Simulation summary

Compound & System & Method & Normal stress (at 0% strain) [GPa] & Normal stress (at 3% strain) [GPa] & Normal stress (at 6% strain) [GPa] & Normal stress (at 9% strain) [GPa] & Normal stress (at 12% strain) [GPa] & Normal stress (at 15% strain) [GPa] \\
\hline
H at interstitial positions of the Σ5 (210)[001] symmetric tilt grain boundary in fcc Cu & GB coverage of one H atom per 0.14 nm², uniaxial strain along the GB normal at 0 K with no lateral strain, 30-site bicrystal supercell, shortest dimension 3.6 Å, 12 Å between GBs, zero strain at the solute-free bicrystal length, positive in tension & PBEsol & -2.1 & 3.6 & 8.3 & 12.1 & 15.0 & 17.0 \\